tantalum mononitride (P-6m2), with the lattice vectors of WN
functional: MS2
electronic density of states near the Fermi level (within about 0.2 eV): 0.026 states/eV per atom

ZrSeTe (P63mc)
functional: rev-vdW-DF2
remark: doubtful
electronic density of states near the Fermi level (within about 0.2 eV): 0.189 states/eV per atom

TiNbGe4 (F222), at 20 GPa
functional: DFT-r2SCAN
electronic density of states near the Fermi level (within about 0.2 eV): 0.253 states/eV per atom

TiPdSi2 (Pmn2_1)
functional: DFT-PBEsol
electronic density of states near the Fermi level (within about 0.2 eV): 0.420 states/eV per atom